DFT results

According to DFT-r2SCAN, orthorhombic dinickel silicide (space group Pnma) (Co₂Si-type cell with c > a > b, [001] shear loading on (010), otherwise stress-free) has a distance between the Ni-Ni neighbours that the load stretches most (at 0% shear strain) of 2.688 Å, a distance between the Ni-Ni neighbours that the load stretches most (at 1.4% shear strain) of 2.711 Å, a distance between the Ni-Ni neighbours that the load stretches most (at 3.5% shear strain) of 2.754 Å, a distance between the Ni-Ni neighbours that the load stretches most (at 7% shear strain) of 2.836 Å, a distance between the Ni-Ni neighbours that the load stretches most (at 10.5% shear strain) of 2.953 Å and a distance between the Ni-Ni neighbours that the load stretches most (at 14% shear strain) of 3.088 Å.